Simulation summary

The (010) surface of TiRh2 (space group Pnma) (8.2 Å film) was studied in HSE12s (remark: doubtful: it includes the strain energy of another functional's geometry), where its γ_surf equals 2.42 J/m².

The (110) surface of β-W (8.0 Å film) was studied in HSE03 (remark: doubtful: it includes the strain energy of another functional's geometry), where its γ_surf equals 4.01 J/m². As measured, W (Im-3m) has a mean surface energy of 2.9 J/m².

The (110) surface of CoPtNi3 (space group I4mm) (7.3 Å film) was studied in TM (remark: doubtful: it includes the strain energy of another functional's geometry), where its γ_surf equals 2.65 J/m².

Within HSE06 hybrid DFT, the (110) surface of Sc5Rh4Sn (space group P4/mmm) (6.7 Å film) (remark: doubtful: it includes the strain energy of another functional's geometry) is found to have a γ_surf of 1.59 J/m².

Within SCAN+rVV10, the (100) surface of Ga2Al5N7 (space group C2/m) (9.1 Å film) (remark: doubtful: it includes the strain energy of another functional's geometry) is found to have a γ_surf of 1.84 J/m².

The (11-20) surface of Mg2Cd3S3Te2 (space group R3m) (8.5 Å film) was studied in DFT (PBEsol), where its γ_surf equals 0.31 J/m².

The (11-20) surface of NbTi2C3 (space group P-3m1) (9.2 Å film) was studied in DFT (PBEsol), where its γ_surf equals 3.84 J/m².

Within rev-vdW-DF2, the (100) surface of Pd4Au4Ag (space group I4/mmm) (8.4 Å film) (remark: doubtful: it includes the strain energy of another functional's geometry) is found to have a γ_surf of 1.66 J/m².

The (100) surface of Y2Cu2Ga (space group Immm) (8.2 Å film) was studied in r2SCAN meta-GGA, where its γ_surf equals 1.34 J/m².

Within DFT-LDA, the (100) surface of Mg4AgCu (space group I422) (16.2 Å film) (remark: doubtful: it includes the strain energy of another functional's geometry) is found to have a γ_surf of 1.14 J/m².

The (100) surface of CoPtNi2 (space group I4/mmm) (9.0 Å film) was studied in optB88-vdW (remark: doubtful: it includes the strain energy of another functional's geometry), where its γ_surf equals 2.47 J/m².

Within r2SCAN meta-GGA, the (100) surface of Ag7In3 (space group C2/m) (7.3 Å film) is found to have a γ_surf of 0.84 J/m².

Within r2SCAN meta-GGA, the (110) surface of Co4CuAl5 (space group P4/mmm) (8.0 Å film) is found to have a γ_surf of 2.20 J/m².

Within r2SCAN+rVV10, the (001) surface of Ni6AuZn5 (space group P2/m) (18.7 Å film) (remark: doubtful: the cell's symmetry or starting geometry may have kept it from a lower structure) is found to have a γ_surf of 2.04 J/m².

The (100) surface of FrCdP (space group P4/nmm) (11.2 Å film) was studied in DFT (PBEsol), where its γ_surf equals 0.42 J/m².

The (100) surface of Zn6S5Te (space group C2) (5.8 Å film) was studied in DFT-LDA (remark: doubtful: it includes the strain energy of another functional's geometry), where its γ_surf equals 0.64 J/m².